Compound	Space group	Case	Functional	Remark	Result
BaLaAgO4	I4mm	-	vdW-DF-C09	-	calculated band gap 0.00 eV
ordered Hf0.5Ti0.5Se1.5Te0.5	P3m1	-	rVV10	doubtful	density of states within about 0.4 eV of the Fermi level 0.429 states/eV per atom
Fe3CoPt4(110)	P4/mmm	slab thickness = 9.5 Å	HISS	-	calculated band gap 0.00 eV
ordered Zr0.25Ti0.75N(100)	I4/mmm	slab thickness = 4.3 Å	LDA	doubtful	density of states within about 0.2 eV of the Fermi level 0.495 states/eV per atom
Sc2RuNi	Fm-3m	-	r²SCAN+rVV10	-	volume 15.7 Å³/atom
SrCu	-	(11-20) film, about 8 Å thick, with Au for the outermost Cu	r2SCAN	-	density of states within about 0.2 eV of the Fermi level 0.532 states/eV per atom
Ca3Pd4Sn2	C2/m	(010) surface, 9.0 Å film	vdW-DF2	-	work function 4.25 eV
ordered Hg0.75Zn0.25S0.5Se0.5	Pmm2	iodine replacing sulfur (I_{S}) (next to 4 Hg), 1 out of 8	MACE-MPA-0+D3(BJ) (machine-learned potential)	-	substitution energy -0.24 eV